DFT results

Compound  Symmetry  Case  Theory  Remark  Result
MoPd₂Si₃  Pmc2₁  -  r²SCAN  -  atomic volume 15 A^3/atom
Ba₃ScFe₂O₉  P3̄m1  neutral missing iron atom, supercell of 30 atoms  r²SCAN+rVV10  -  DOS near EF (about ±0.4 eV) 0.233 states/eV per atom; spin polarisation near the Fermi level -81.56 %; net spin magnetisation per cell 12 Bohr magnetons; highest spin moment of any atom 2.402 Bohr magnetons
RbH₃O₂  Cc  selenium-for-oxygen substitution (3-fold site), 1/12 substitution  MS1  doubtful: it includes the strain energy of another functional's geometry  ΔE_sub 2.1 eV
CuBi₄Te₇  P3̄m1  titanium-for-bismuth substitution (site 2 of 2), 1/12 substitution  HSE06+D3(BJ)  -  ΔE_sub -1.2 eV